First-principles data

r2SCAN+D4 run on GeO₈S₂ (#147) finished: calculated minimum direct band gap = 4.95 eV
DFT-r2SCAN run on AcAlO3 (Pm-3m), (211) surface, against: InP finished: E_vac − E_VBM (slab's XC functional) = 6.36 eV, electron affinity calculated with the slab's functional = 1.63 eV
DFT-r2SCAN run on RhOF (Pmn21) finished: B0 = 158 GPa
DFT-r2SCAN run on K₆MgO₄ (#186) finished: ΔHf = -1.51 eV per atom
DFT-r2SCAN run on Er₂Pt (#62), (112) face finished: specific surface energy = 1.27 J m⁻²
DFT-PBE run on CaLuPd2 (Fm-3m) finished: average volume per atom = 21.0 Å³ per atom
DFT-r2SCAN run on AlNiZr (#189) finished: ρ = 6.18 g/cm3, energy relative to competing phases = -60 meV/atom, atomization energy per atom = 5.32 eV per atom, density of states at the Fermi level = 0.34 per eV per atom
RPBE run on CuLaPb (#186), (10-12) face finished: RPBE molecular adsorption energy of N₂ = -0.29 eV
RPBE against the same structure run on Ba(OH)2 (C2), compare: structure finished: ΔE (RPBE) relative to the lower-lying structure in the trial report = -23 meV/atom
DFT-HSE06 run on SrMnO4(NO3) (R3m) finished: calculated energy band gap = 3.22 eV
DFT-r2SCAN run on Al₂B₃Ga (#164) finished: ΔHf = 0.01 eV per atom
DFT-r2SCAN run on Li2UO4 (Cmce) finished: Wulff-averaged surface energy = 0.69 J m⁻², dominant facet family's share of the equilibrium crystal shape (ECS) area = 50 %, flatness of the crystal's equilibrium form = 1.57, elongation of the Wulff shape = 1.08, Wadell sphericity of the Wulff polyhedron = 0.87, formation energy E_f of 5 nm NPs = -2.832 eV per atom
r2SCAN+rVV10 run on tetragonal O₃PbTi finished: ΔHf = -2.61 eV per atom; vs expt.: formation enthalpy = -1195 kJ/mol (298 K)
DFT-r2SCAN run on AcAl₁₁N₂O₁₇Si (#36) finished: average volume per atom = 9.3 Å³ per atom
DFT-r2SCAN run on In₁₂Mg₁₁O₄₄Y₁₀ (#1) finished: average volume per atom = 13.4 Å³ per atom
r2SCAN+rVV10 run on Ca₂PdRu (#225) finished: calculated energy band gap = 0.00 eV